{"compound": "ZrO₂(-111) (monoclinic, hydroxylated, bridging OH at 4.5 nm⁻²)", "system": "C atom (bonded to 2 H, C and Ga; C-C 1.53 Å, C-Ga 1.98 Å; one of 2 alike) of intact adsorbed GaEt3, adsorption density 0.75 nm⁻²", "method": "r2SCAN+rVV10", "remark": "a bond of the surface opens", "shortest C–H bond length [Å]": 1.09, "longest C–H bond [Å]": 1.10, "height relative to the topmost heavy atom of the surface before adsorption [Å]": 3.8}
{"compound": "surface-hydroxylated (0001) α-Al₂O₃ (areal density of bridging OH = 15.3 nm⁻²)", "system": "C atom (in C3H7AlO; bonded to 3 H and C; one of 2 alike) of the adsorbed product of the step O-H* + O-AlMe(OiPr)* → (O)2Al(OiPr)* + CH4 (earlier: AlMe2(OiPr) monomer binds at O-H and loses Me as CH4), adsorption density 0.73 nm⁻²", "method": "r2SCAN+rVV10", "remark": "the product may have lower forms", "shortest C–H bond length [Å]": 1.09, "longest C–H bond [Å]": 1.10, "height relative to the topmost heavy atom of the surface before adsorption [Å]": 3.5}
{"compound": "clean (10-10)-oriented AlN surface", "system": "C atom (in C4H10Al; bonded to 2 H, C and Al, and to Al of the surface) of reacted AlEt3 (split into C4H10Al (on Al and N) and C2H5 (on Al)), adsorption density 1.08 nm⁻²", "method": "r2SCAN+rVV10", "remark": "other products may be lower", "shortest C–H bond length [Å]": 1.09, "longest C–H bond [Å]": 1.12, "interatomic distance between bonded C atoms [Å]": 1.55, "r(C-Al) [Å]": 2.17, "adsorbate–surface C–Al bond length [Å]": 2.16, "height relative to the topmost heavy atom of the surface before adsorption [Å]": 2.1}
{"compound": "OH-covered 4H-SiC (0001) face (one OH per topmost silicon atom)", "system": "C atom (bonded to 3 H and N; one of 8 alike) of intact adsorbed Zr(NMe2)4, adsorption density 1.02 nm⁻²", "method": "r2SCAN+rVV10", "remark": "an idealized termination; at best metastable, as a reacted form is lower", "shortest C–H bond length [Å]": 1.09, "longest C–H bond [Å]": 1.10, "r(C-N) [Å]": 1.45, "height relative to the topmost heavy atom of the surface before adsorption [Å]": 2.7}
{"compound": "clean (111)-oriented Cu₂O surface", "system": "C atom (bonded to 3 H and N; one of 2 alike) of intact adsorbed SiMe3(NMe2), adsorption density 0.81 nm⁻²", "method": "r2SCAN+rVV10", "remark": "another termination may be more stable; the surface is metastable, as it has a lower form", "shortest C–H bond length [Å]": 1.09, "longest C–H bond [Å]": 1.10, "r(C-N) [Å]": 1.49, "height relative to the topmost heavy atom of the surface before adsorption [Å]": 2.0}
{"compound": "clean (110)-oriented RuAl surface", "system": "C atom (bonded to 2 H, N and C) of intact adsorbed EtNH2, adsorption density 1.00 nm⁻²", "method": "r2SCAN+rVV10", "shortest C–H bond length [Å]": 1.09, "longest C–H bond [Å]": 1.10, "r(C-N) [Å]": 1.48, "interatomic distance between bonded C atoms [Å]": 1.51, "height relative to the topmost heavy atom of the surface before adsorption [Å]": 3.2}
{"compound": "adsorbate-free Cu (111) facet", "system": "C atom (bonded to 3 H and N; one of 4 alike) of intact adsorbed W(NtBu)2(NMe2)2, adsorption density 0.67 nm⁻²", "method": "r2SCAN+rVV10", "shortest C–H bond length [Å]": 1.09, "longest C–H bond [Å]": 1.10, "r(C-N) [Å]": 1.47, "height relative to the topmost heavy atom of the surface before adsorption [Å]": 2.8}
{"compound": "bixbyite-phase In₂O₃(111) after hydroxylation, with 3.4 OH/nm² in bridging positions", "system": "C atom (in C8H24N4Ta; bonded to 3 H and N; one of 8 alike) of the adsorbed product of the step O-H* + Ta(NMe2)5 → O-Ta(NMe2)4* + HNMe2, adsorption density 0.56 nm⁻²", "method": "r2SCAN+rVV10", "remark": "the product may have lower forms", "shortest C–H bond length [Å]": 1.09, "longest C–H bond [Å]": 1.10, "r(C-N) [Å]": 1.45, "height relative to the topmost heavy atom of the surface before adsorption [Å]": 3.5}
{"compound": "α-cristobalite SiO₂(101) surface with 4.9 single silanol groups per nm²", "system": "C atom (in C6H18MoN3; bonded to 3 H and N; one of 6 alike) of the adsorbed product of the step O-H* + Mo(NMe2)4 → O-Mo(NMe2)3* + HNMe2, adsorption density 0.61 nm⁻²", "method": "r2SCAN+rVV10", "remark": "the product may have lower forms", "shortest C–H bond length [Å]": 1.09, "longest C–H bond [Å]": 1.10, "r(C-N) [Å]": 1.45, "height relative to the topmost heavy atom of the surface before adsorption [Å]": 2.8}
{"compound": "adsorbate-free Mo (110) facet", "system": "C atom (bonded to 2 H and 2 C) of intact adsorbed CpH, adsorption density 0.89 nm⁻²", "method": "r2SCAN+rVV10", "shortest C–H bond length [Å]": 1.10, "longest C–H bond [Å]": 1.11, "interatomic distance between bonded C atoms [Å]": 1.52, "height relative to the topmost heavy atom of the surface before adsorption [Å]": 2.6}
{"compound": "adsorbate-free W (110) facet", "system": "C atom (in C2H5N; bonded to 2 H and N, and to 2 W of the surface) of the adsorbed product of the step NMe2* → MeN=CH2* + H* (earlier: NMe2 is adsorbed alone), adsorption density 0.88 nm⁻²", "method": "r2SCAN+rVV10", "remark": "the product may have lower forms", "shortest C–H bond length [Å]": 1.10, "longest C–H bond [Å]": 1.16, "r(C-N) [Å]": 1.46, "min. C-W bond length (to surface) [Å]": 2.25, "longest adsorbate–surface C–W bond [Å]": 2.47, "height relative to the topmost heavy atom of the surface before adsorption [Å]": 1.7}
{"compound": "clean (110)-oriented InAs surface", "system": "C atom (in C2H6N; bonded to 3 H and N; one of 2 alike) of the adsorbed product of the step SiMe3(NMe2) → SiMe3* + NMe2*, adsorption density 0.64 nm⁻²", "method": "r2SCAN+rVV10", "remark": "the product may have lower forms", "shortest C–H bond length [Å]": 1.09, "longest C–H bond [Å]": 1.10, "r(C-N) [Å]": 1.45, "height relative to the topmost heavy atom of the surface before adsorption [Å]": 2.5}
{"compound": "clean, distorted cubic TaN(100) surface", "system": "C atom (bonded to 3 H and C; one of 3 alike) of intact adsorbed GaEt3, adsorption density 0.65 nm⁻²", "method": "r2SCAN+rVV10", "remark": "the thin slab distorts; the surface is metastable, as it has a lower form", "shortest C–H bond length [Å]": 1.09, "longest C–H bond [Å]": 1.10, "interatomic distance between bonded C atoms [Å]": 1.53, "height relative to the topmost heavy atom of the surface before adsorption [Å]": 2.6}
{"compound": "amorphous Si2N2O with 1.7 NH2, 3.4 OH and 3.4 NH per nm²", "system": "C atom (bonded to 3 H and Ga; one of 3 alike) of intact adsorbed GaMe3, coverage 0.85 per nm²", "method": "r2SCAN+rVV10", "remark": "one small patch, and a learned potential made the glass; the surface is metastable, as it has a lower form", "shortest C–H bond length [Å]": 1.09, "longest C–H bond [Å]": 1.10, "r(C-Ga) [Å]": 1.98, "height relative to the topmost heavy atom of the surface before adsorption [Å]": 0.8}
{"compound": "bare w-ZnO(10-10)", "system": "C atom (in C2H5S; bonded to 3 H and C) of reacted EtSH (split into C2H5S (on Zn) and H (on O)), adsorption density 0.75 nm⁻²", "method": "r2SCAN+rVV10", "remark": "other products may be lower", "shortest C–H bond length [Å]": 1.09, "longest C–H bond [Å]": 1.10, "interatomic distance between bonded C atoms [Å]": 1.52, "height relative to the topmost heavy atom of the surface before adsorption [Å]": 2.4}
{"compound": "β-Si₃N₄(0001) surface with 6.0 OH and 6.0 NH groups per nm²", "system": "C atom (in C12H33N4Zr; bonded to 3 H and N; C-N 1.45 Å) of reacted Zr(NEtMe)4 (turned into C12H33N4Zr (with H from the slab, on O)), adsorption density 0.67 nm⁻²", "method": "r2SCAN+rVV10", "remark": "the surface is metastable, as it has a lower form; other products may be lower", "shortest C–H bond length [Å]": 1.09, "longest C–H bond [Å]": 1.10, "height relative to the topmost heavy atom of the surface before adsorption [Å]": 5.1}